{"formula": "LiCoIn2", "sg": "Fm-3m", "xc": "r2SCAN", "enthalpy of formation [eV per atom]": -0.1}
{"formula": "AlVF6", "sg": "R-3", "xc": "r2SCAN", "enthalpy of formation [eV per atom]": -3.6}
{"formula": "NaBeFeO3", "sg": "Cc", "xc": "r2SCAN+U", "enthalpy of formation [eV per atom]": -2.2}
{"formula": "VFeSb", "sg": "F-43m", "xc": "PBE", "enthalpy of formation [eV per atom]": -0.2}
{"formula": "SiAs2O6F2", "sg": "P-3", "xc": "r2SCAN+rVV10", "enthalpy of formation [eV per atom]": -2.0}
{"formula": "MnBe3", "sg": "Cmmm", "case": "NM calculation", "xc": "PBE", "enthalpy of formation [eV per atom]": 0.1}
{"formula": "KCaOs4P4", "sg": "P4/mmm", "xc": "r2SCAN+rVV10", "enthalpy of formation [eV per atom]": -0.6}
{"formula": "Li5Mn4O10", "sg": "P1", "xc": "r2SCAN+U", "enthalpy of formation [eV per atom]": -2.1}
{"formula": "Cs2Np2F11", "sg": "Cm", "xc": "r2SCAN", "enthalpy of formation [eV per atom]": -3.6}
{"formula": "LaGa4", "sg": "I4/mmm", "xc": "r2SCAN", "enthalpy of formation [eV per atom]": -0.6}
{"formula": "Zr3Ir2Al", "sg": "Fd-3m", "xc": "r2SCAN", "enthalpy of formation [eV per atom]": -0.9}
{"formula": "TaVBe", "sg": "Imma", "xc": "r2SCAN", "enthalpy of formation [eV per atom]": -0.1}